Calculated properties

Within r2SCAN meta-GGA, Co4Ge3Sb6Te3 in R-3 (temperature: 300, carriers: electrons, doping: 19) is found to have a mobility of electrons at 300 K by AMSET along the second-best axis of 90 cm²/(V s), a share of polar phonons in the pure crystal's scattering of electrons at 300 K of 91 %, a rate at which polar phonons scatter electrons in the pure crystal at 300 K of 16.7 per ps, a mobility with 10¹⁹ electrons per cm³ at 300 K by AMSET of 58 cm²/(V s), a conductivity with 10¹⁹ electrons per cm³ at 300 K by AMSET of 93 S/cm and a peak power factor with electrons at 300 K by AMSET along the best axis of 61.2 μW/(cm K²).